{"formula": "monoclinic ordered MgAl0.5Ga1.5O4", "sg": "#8", "xc": "WC", "remark": "doubtful: it includes the strain energy of another functional's geometry", "mixing enthalpy with respect to Cmcm MgAl2O4 and Cmcm MgGa2O4 [meV per atom]": 5.980}
{"formula": "MgAlGaO4", "sg": "Cmc21", "xc": "WC", "remark": "doubtful: it includes the strain energy of another functional's geometry", "mixing enthalpy with respect to Cmcm MgAl2O4 and Cmcm MgGa2O4 [meV per atom]": 6.942}